crystal  space group  system  theory  remark  result  observed
Si5Ge4Sn  C2  -  HSE  -  theoretical largest gap near EF 0.930 eV; theoretical electronic gap between occupied and empty levels 0.930 eV  -
Ga6N5As  Cm  neutral vacancy on the Ga sublattice (V_{Ga}) (site 2 of 6), 24-atom supercell, referenced to the pure elements  HSE  doubtful: it includes the strain energy of another functional's geometry  E_f 2.4 eV  -
ZnSnO3 (zinc tin trioxide)  R32  Ge substituting for Sn (Ge_{Sn}), doped with 7.14% germanium  AM05  -  theoretical largest gap near EF 1.339 eV; theoretical electronic gap between occupied and empty levels 1.339 eV  ZnSnO3 (phase not stated): band gap 3.5 eV (1e+20 carriers per cm³)
CuAu8  I4/mmm  -  r²SCAN  -  a-axis length 8.748 Å; c-axis lattice parameter 3.984 Å; mass per unit volume 17.86 g/cm3; average nearest-neighbor distance 2.833 Å; shortest interatomic distance d_min 2.820 Å  -
InSbS  C2/m  sheet, 4 layers  mTASK  -  IP 5.2 eV  -
Zr4CN3  P4/mmm  (110) surface, 6.9 Å film  r²SCAN  -  work function φ 2.3 eV  -
(10-10)-oriented Ga3RhSc3Si2 surface  P-62m  t_film = 11.3 Å  GGA-PBEsol  -  work function φ 3.5 eV  -
HfMgAs2  R3m  -  LDA  doubtful: it includes the strain energy of another functional's geometry  formation energy -0.7 eV atom⁻¹  -
B5SbAs4  R3m  (11-20) surface, 6.9 Å film  r²SCAN  -  theoretical smallest valence-to-conduction band gap at the same k-point 0.971 eV  -
SnSi7C2  Cm  neutral Li interstitial, 30-atom cell, from the pure elements  PET-OMAD-S (machine-learned potential)  -  E_f 0.0 eV  -
Zn6La2Ge3  P-62m  Al substituting for Zn (Al_{Zn}) (7-fold site), sublattice concentration 1/18  BEEF-vdW  -  D(E) averaged from about 0.4 eV below to about 0.4 eV above EF 0.255 states/eV per atom  -
AuAlS2  P2/c  (110) surface, 9.4 Å film  r²SCAN  -  electron affinity 4.8 eV  -